| formula | space group | method | result | experiment |
|---|---|---|---|---|
| KNa2TlBr4 | Imma, No. 74 | r2SCAN | volume 32 Å³/atom | - |
| Rb2SnTe5 | I4/mcm, No. 140 | r2SCAN | density 5.05 g/cm³; energy above competing phases -17 meV/atom; cohesive energy 2.67 eV/atom | Rb2SnTe5 (tetragonal): density 5.31 g/cm³ (X-ray density) |